Q: What does DFT-HSE06 give for CsRb2TaS2Se2 (Fmm2) (remark: doubtful: it includes the strain energy of another functional's geometry)?
A: The formation energy referenced to the Fmm2 phases of Rb3TaS2Se2 and Cs3TaS2Se2 is -6.024 meV per atom.